First-principles data

CuAu-I ordered In₀.₅Ga₀.₅As, interstitial Cl diffusion, an ordered alloy, path: the lowest for long-range travel within one plane, charge +1
functional: r2SCAN meta-GGA
remark: a rival form or path lies close; not checked against measurements
energy barrier to migration with the cell volume changed hydrostatically by -1.5%: 1.189 eV
energy barrier to migration with the cell volume changed hydrostatically by +1.5%: 1.160 eV
Em at -2% biaxial (001) in-plane strain: 1.280 eV
Em at +2% biaxial (001) in-plane strain: 1.071 eV
activation energy for migration in the most favorable orientation, uniaxially stressed to -1% strain along [100] in tetragonal-cell indexing: 1.189 eV
activation energy for migration in the most favorable orientation, uniaxially stressed to +1% strain along [100] in tetragonal-cell indexing: 1.140 eV